Simulation summary

compound  space group  functional  bulk modulus [GPa]
NbSnPb  Cc  DFT-PBEsol  101